First-principles data

At the harmonic transition-state theory on RPBE//rev-vdW-DF2 level, the elementary step cyclo[CH(O)CHCHCHCHCH]* → cyclo[CCHCH(O)CHCHCH]* + H* on the Ir(111) surface shows a log10 of the forward rate constant in s⁻¹ at 200 °C of 3.5, a log10 of the forward rate constant in s⁻¹ at 300 °C of 5.3, a log10 of the forward rate constant in s⁻¹ at 400 °C of 6.5 and a log₁₀(k_−1/s⁻¹), reverse step, per site with θ = 1 for each reacting adsorbate, T = 300 °C of 8.9.
At the harmonic transition-state theory on rev-vdW-DF2 level, the reaction Ru(PhEt)(chd)* → Ru(chd)* + PhEt* on Ru(0001) precovered with 5.0 H per nm² (1.59 nm² cell, PhEt: ethylbenzene, chd: 1,3-cyclohexadiene) (remark: this method missed its lab check on clean surfaces' barriers; the search may have missed a lower arrangement of the layer; the path may rise further; only an estimate, as no saddle converged; may be too fast, as any rise to the separated fragments isn't counted) shows a log10 of the forward rate constant in s⁻¹ at 200 °C of 3.2, a log10 of the forward rate constant in s⁻¹ at 300 °C of 4.8 and a log10 of the forward rate constant in s⁻¹ at 400 °C of 5.9.
According to harmonic transition-state theory on rev-vdW-DF2, CH2CO(a) → CH2C(a) + O(a) on the Mo(111) facet (remark: this method missed its lab check on barriers) has a log10 of the forward rate constant in s⁻¹ at 200 °C of 9.2, a log10 of the forward rate constant in s⁻¹ at 300 °C of 9.9, a log10 of the forward rate constant in s⁻¹ at 400 °C of 10.4, a log₁₀(k_−1/s⁻¹), reverse step, per site with θ = 1 for each reacting adsorbate, T = 300 °C of -0.3 and a common logarithm of the reaction probability per molecule striking the surface from the gas at 300 °C of 0.0.
At the harmonic transition-state theory on RPBE//rev-vdW-DF2 level, splitting of CCHCH2CCCHCHC* into co-products CCH2CHC* and CCHCHC* on the (211) face of rhodium shows a log10 of the forward rate constant in s⁻¹ at 200 °C of -4.2, a log10 of the forward rate constant in s⁻¹ at 300 °C of -1.1, a log10 of the forward rate constant in s⁻¹ at 400 °C of 1.0 and a log₁₀(k_−1/s⁻¹), reverse step, per site with θ = 1 for each reacting adsorbate, T = 300 °C of -2.2.